Computed values

We ran r2SCAN+D3(BJ) on SrPbCl4 (space group P4/nmm) and found that its energy of formation is -2.00 eV per atom. When HfZrIrP (space group Pm) is calculated with GGA-PBE, the energy of formation is -1.08 eV per atom. We ran SevenNet-l3i5 (machine-learned potential) on Pb$_2$In$_2$O$_5$ (space group Ima2) and found that its energy of formation is -1.27 eV per atom. We ran SevenNet-l3i5+D3(BJ) (machine-learned potential) on GeSiO4 (space group P-6m2) and found that its energy of formation is -2.13 eV per atom. When HfWO5 (space group Pm) is calculated with r²SCAN, the energy of formation is -2.87 eV per atom. We ran GGA-PBEsol on K$_2$TaNbO$_6$ (space group Pm) and found that its energy of formation is -2.67 eV per atom. When Cd$_7$S$_2$Se$_5$ (space group R3m) is calculated with PBE+D3(BJ) (remark: doubtful: it includes the strain energy of another functional's geometry), the energy of formation is -0.57 eV per atom. When LuPb$_2$AsSe$_6$ (space group P4/mmm) is calculated with revTPSS (remark: doubtful: it includes the strain energy of another functional's geometry), the energy of formation is -0.38 eV per atom. When GeBiSbS$_4$ (space group I$\bar{4}$m2) is calculated with vdW-DF-cx, the energy of formation is -0.35 eV per atom. When Ca$_2$OBr$_2$ (space group Cmmm) is calculated with SevenNet-0 (machine-learned potential), the energy of formation is -2.28 eV per atom. When Cs$_2$Pb$_2$I$_3$Br$_3$ (space group Pmm2) is calculated with revPBE (remark: doubtful: it includes the strain energy of another functional's geometry), the energy of formation is -1.41 eV per atom. We ran DFT-LDA on Co$_4$GeSi$_3$ (space group R3) (remark: doubtful: it includes the strain energy of another functional's geometry) and found that its energy of formation is -0.59 eV per atom. When InGa$_2$As$_3$ (space group P3m1) is calculated with PET-OMAD-S+D3(BJ) (machine-learned potential), the energy of formation is -0.20 eV per atom. We ran GGA-PBE on Ni$_2$GaGe$_3$ (space group C222$_1$) and found that its energy of formation is -0.23 eV per atom. We ran r²SCAN on K$_3$TaNb$_2$O$_9$ (space group Cm) and found that its energy of formation is -2.78 eV per atom. We ran PET-OMAD-S (machine-learned potential) on LaScSn (space group I4/mmm) and found that its energy of formation is -0.65 eV per atom. We ran GGA-PBE on LuNbC$_2$ (space group R$\bar{3}$m) and found that its energy of formation is -0.60 eV per atom. When Co3PtPdNi (space group Pmm2) is calculated with GGA-PBE, the energy of formation is 0.01 eV per atom. When AgInTe$_2$ (space group I$\bar{4}$2d) is calculated with AM05 (remark: doubtful: it includes the strain energy of another functional's geometry), the energy of formation is -0.24 eV per atom. In experiments on it, the formation enthalpy is -123 kJ/mol. We ran SevenNet-0 (machine-learned potential) on TiVCu$_3$Cd$_3$ (space group P4mm) (remark: doubtful: it relaxed to a cell whose proportions differ from the given one's by over 8%) and found that its energy of formation is 0.08 eV per atom. When Nb$_3$W$_3$Al$_2$ (space group Pmm2) is calculated with PET-MAD-S 1.6 (machine-learned potential), the energy of formation is -0.14 eV per atom. When MgZn$_5$S$_6$ (space group P3m1) is calculated with GGA-PBEsol, the energy of formation is -0.91 eV per atom. We ran DFT-LDA on YAl$_3$N$_4$ (space group Cmmm) (remark: doubtful: it includes the strain energy of another functional's geometry) and found that its energy of formation is -1.53 eV per atom. We ran GGA-PBEsol on AlB2-type HfB2 (space group P6/mmm) and found that its energy of formation is -1.10 eV per atom. Measurements on it find a formation enthalpy of -80 kcal/mol (298 K).